Computed values

YAG garnet, Ca_Al defect, on the 16a site with 6 O neighbours at a mean 1.92 Å, in the growth that favours it most, with chemical potentials relative to the elements of -5.31 eV for Ca and -6.85 eV for Al | r2SCAN with HSE06 band edges + a polaron self-interaction correction (remark: not converged with the cell's size; not checked against measurements) | formation energy with Fermi level at valence band top (charge 0) 2.65 eV
bare AlN(10-10), C atom (bonded to 2 F and C) of intact adsorbed hexafluorobutadiene, coverage 1.08 per nm² | PBEsol ΔSCF on r2SCAN+rVV10 geometries (remark: not checked against measurements; at best metastable, as a reacted form is lower; less sure, as electrons probably drifted into a level that the hole pulls down) | core-level C 1s binding-energy shift (relative to C bonded to 2 F and C in gaseous C4F6) -1.41 eV
reaction CH3* → CH2* + H* on Si-terminated CoSi2(111) precovered with 5.4 CH3 per nm², 1.12 nm² cell | rev-vdW-DF2 (remark: the surface itself rearranges; counts from the reactant's rearranged layer) | C-H distance in the transition state (breaking bond) 1.74 Å | magnitude of the transition state's imaginary frequency (rigid slab) 680 cm-1 | net Bader charge on the adsorbate in the transition state -0.90 e | zero-point correction to the forward barrier -0.14 eV
gas-phase dissociative electron attachment e⁻ + PdMe2(PMe3) → PdMe(PMe3) + CH3⁻ | r2SCAN-D4//ωB97X-D3(BJ) (remark: not checked against measurements) | thermochemical threshold energy at 0 K 2.11 eV
substitutional In on the Al site near the amorphous Al2O3/bixbyite In2O3(001) interface, 1.4 Å into the amorphous Al2O3 from interface 1, at a site bonded to 4 O | HSE06 hybrid DFT (remark: one site in one model; shallow levels aren't counted) | stable charge across the gap of bixbyite In2O3 0.00 e
β-Ga2O3 (C2/m), Ca on Ga's site next to a vacancy of Ga, on the Ga site with 4 O neighbours at a mean 1.84 Å and the Ga site with 6 O neighbours at a mean 2.00 Å, net spin 2 μB at charge 0 and 1 μB at charge -1 | r2SCAN + one-dimensional multiphonon theory with HSE06 coupling (remark: the same atoms are lower as another defect; the spin is unsure; the host also self-traps holes; from an extrapolated curve; near or past the s-wave limit, so it only shows fast capture; depends on where the coupling is taken; such values missed their lab check badly, and real capture can be far faster) | direct multiphonon capture cross-section at 300 K (hole capture at charge -1) 2.2e-13 cm²
an extra W atom in hydrogenated amorphous silicon carbonitride (SiCN:H) with 21% H, mean over cells' lowest sites | HSE06 on r2SCAN geometries (remark: not checked against measurements; the glass is a bond-switching model; the guest binds to a flaw of the glass in some cells) | transition level above valence band (+3/+2) 0.59 eV | transition level above valence band (+2/+1) 0.77 eV | transition level above valence band (+1/0) 1.20 eV
SiMe4 adsorbed on fluorinated anatase TiO2(101), with 5.2 terminal F and 5.2 bridging F per nm², coverage 0.86 per nm², intact | rev-vdW-DF2//r2SCAN+rVV10 (remark: not checked against measurements) | adsorption energy (negative if bound) -0.29 eV
rutile SnO2 (P42/mnm), Ag on Sn's site, charge -1, spin 1, about D2h symmetry, nucleus: Ag with 6 O at 2.12 to 2.14 Å, part of the defect and with the most spin | DD-PBE0 on HSE06 geometries | net spin on the atom (in its Voronoi cell) 0.890 electrons
bare Al(111), ordered monolayer of the phosphonic acid C12H27O3P (R-PO(OH)2 → RPO3H* + ½ H2, R = dodecyl) | rev-vdW-DF2 (remark: not checked against measurements; a thicker slab binds a little more weakly; a small difference, which magnifies errors) | reaction energy per added molecule (on going from 3.63 to 4.15 per nm², negative if favourable) -3.1 eV | reaction energy per added molecule (on going from 4.15 to 4.84 per nm², negative if favourable) -3.0 eV
Sn on one Si site 0.6 Å below the Si-terminated hexagonal MoSi2(10-11) surface | rev-vdW-DF2 | height of Sn above the clean surface's top atoms 0.02 Å | displacement of Sn from the lattice site 0.60 Å | distance from Sn to the nearest Si 2.74 Å | distance from Sn to the nearest Mo 2.85 Å | Bader charge of Sn 0.20 e | largest displacement of a host atom 0.12 Å
aqueous cleavage of the Si-O bond of Si(OH)3-OAl(OH)3⁻ (a cluster model of a silicate of Al) by water (helped by H3PO4), 3 further explicit waters, etchant at 1 mol/L, an alternative to the lowest path found, associative path | PBE0-D3(BJ)/SMD//B3LYP-D4 (remark: this method missed its lab check; the metal has fewer neighbors than in many solids, so may react far more easily than its film; the metal may hold too few waters; forms with a further bridge, which can be much lower, were left out) | Gibbs energy barrier at 25 °C (largest rise from the reactants or any minimum reached first) 80.2 kJ/mol
a-InGaO (In:Ga = 1:1), O atom (bonded to 3 Ga at 1.84 to 1.94 Å), defect-free, quenched sample 5 | r2SCAN with semicore states (remark: such values missed their lab check; a learned potential made the glass) | quadrupole coupling C_Q of ¹⁷O 5.91 MHz
siloxane-reconstructed bare α-quartz SiO2(0001) after addition of HCl at 3.5 nm⁻², recoil ejection of OH from the surface, kick along the outward normal to the group OH as a whole, which has 1 O-Si bond to the surface and whose O lies 0.72 Å below the highest atom, 1.44 nm² cell at 0 K | r2SCAN meta-GGA (remark: not checked against measurements) | frozen-atom removal energy (to take neutral OH far away with every atom frozen) 5.92 eV
one K atom on free-standing monolayer 1H-MoS2 with O in place of both S atoms of one column | rev-vdW-DF2 on r2SCAN+rVV10 geometries (remark: not checked against measurements) | barrier to pass through the sheet from where it lands 9.26 eV
m-hafnium oxide, Al_Hf-Nb_Hf complex, charge -1, spin 1/2, about C1 symmetry, nucleus: Al with 6 O at 1.85 to 2.11 Å, part of the defect, 3.77 Å from the atom with the most spin | DD-PBE0 on HSE06 geometries (remark: the isotropic part lacks core polarization) | isotropic ²⁷Al hyperfine coupling a 3.01 MHz | axial ²⁷Al hyperfine coupling b (A∥ = a + 2b) 0.49 MHz